Calculated properties

SrCdSi (space group I-4m2)
functional: PET-MAD-S 1.6 (machine-learned potential)
bulk modulus: 47 GPa

tetragonal CaSrCl4 (space group P4/mmm), 1/1 SL
functional: r²SCAN
bulk modulus: 41 GPa

orthorhombic MgBa2Se3 (space group Immm)
functional: GGA-PBEsol
bulk modulus: 43 GPa

Sc2ZrZn6 (space group P6/mmm)
functional: GGA-PBEsol
bulk modulus: 96 GPa

tetragonal Al4CuCo3 (space group P4/mmm)
functional: HSE
bulk modulus: 176 GPa

monoclinic PbCd2SrTeSe3 (space group Pm)
functional: GGA-PBEsol
bulk modulus: 40 GPa

cubic Sr2Ge (space group Fm-3m)
functional: AM05
bulk modulus: 29 GPa

cubic Ni4PdFe (space group F-43m)
functional: MACE-MPA-0 (machine-learned potential)
bulk modulus: 196 GPa

cubic CaSr3S4 (space group Pm-3m)
functional: MACE-MPA-0 (machine-learned potential)
bulk modulus: 51 GPa

zinc-blende BeSe (space group F-43m), at 5 GPa
functional: AFQMC
bulk modulus: 98 GPa
experiment: BeSe (F-43m) at ambient pressure: bulk modulus 92.2 GPa

tetragonal AlIn4P5 (space group I-4m2)
functional: PET-OMAD-S (machine-learned potential)
bulk modulus: 68 GPa

rhombohedral AlIn6P6Sb (space group R3m)
functional: MACE-MPA-0 (machine-learned potential)
bulk modulus: 65 GPa

triclinic Ag2SrSiS3Se (space group P1)
functional: r²SCAN
bulk modulus: 48 GPa

cubic GaLaAlCa (space group F-43m)
functional: GGA-PBEsol
bulk modulus: 48 GPa

orthorhombic Rh3Co2Ta3 (space group Cmmm)
functional: SevenNet-0 (machine-learned potential)
bulk modulus: 210 GPa

TiCr2SiC4 (space group P3m1)
functional: SevenNet-0 (machine-learned potential)
remark: doubtful: it relaxed to a cell whose proportions differ from the given one's by over 8%
bulk modulus: 226 GPa

tetragonal NbW2Ta3 (space group P4/mmm)
functional: HSE
bulk modulus: 229 GPa

SrZn2O3 (space group Immm)
functional: rigid-ion Morse (force field)
bulk modulus: 125 GPa

monoclinic BeMgSe2 (space group Cm)
functional: PET-OMAD-S (machine-learned potential)
bulk modulus: 59 GPa

hexagonal GaSc3O (space group P6_3/mmc)
functional: GGA-PBEsol
bulk modulus: 97 GPa

scheelite-type TcRbO4
functional: GGA-PBEsol
bulk modulus: 20 GPa

CaSnSe2 (space group R-3m)
functional: PET-OMAD-S (machine-learned potential)
bulk modulus: 51 GPa

hexagonal SnTaSe2 (space group P-6m2)
functional: HISS
bulk modulus: 69 GPa

trigonal GaAl2N3 (space group P-3m1)
functional: GGA-PBEsol
bulk modulus: 253 GPa

monoclinic Sn2Pb2TeSSe2 (space group Pm)
functional: PET-OMAD-S (machine-learned potential)
bulk modulus: 38 GPa

WTi5C4Si2 (space group P3m1)
functional: GGA-PBEsol
bulk modulus: 213 GPa

Y3IrNi2Al3 (space group P-62m)
functional: GGA-PBEsol
bulk modulus: 107 GPa

orthorhombic ZrHfB2 (space group Amm2)
functional: PET-OMAD-S (machine-learned potential)
bulk modulus: 167 GPa

hexagonal SnRhTi (space group P6_3/mmc)
functional: GGA-PBEsol
bulk modulus: 169 GPa

triclinic Ga3InS2Se4 (space group P1)
functional: GGA-PBEsol
bulk modulus: 30 GPa

rhombohedral Sc2SbS (space group R-3m)
functional: GGA-PBEsol
bulk modulus: 88 GPa

monoclinic ZnTlNaS2 (space group C2/m)
functional: PET-OMAD-S+D3(BJ) (machine-learned potential)
bulk modulus: 38 GPa